Task: estimate the r2SCAN+rVV10 result for RhNb5Ta4 in P4/mmm, #123.
Answer: average DOS within approximately ±0.2 eV of the Fermi level 1.051 states/eV per atom

Task: estimate the r2SCAN+rVV10 result for the (100) facet of AlAgRuTi in I-4m2, #119 (5.6 Å film).
Answer: average DOS within approximately ±0.2 eV of the Fermi level 0.712 states/eV per atom

Task: estimate the GGA-PBEsol result for a slab cut parallel to the (110) plane of TlHg (about 11 Å thick, with Mg for the outermost Hg) (remark: doubtful).
Answer: average DOS within approximately ±0.2 eV of the Fermi level 0.472 states/eV per atom

Q: What does r²SCAN give for PdMnS2 in R-3m, #166 (remark: doubtful: it relaxed to a cell whose proportions differ from the given one's by over 8%)?
A: The average DOS within approximately ±0.2 eV of the Fermi level is 0.377 states/eV per atom, the Fermi velocity averaged over the Fermi surface is 3.385 10⁵ m/s, the spin polarization near E_F is 26.18 % and the largest single-site spin moment (m_max) is 3.323 μ_B.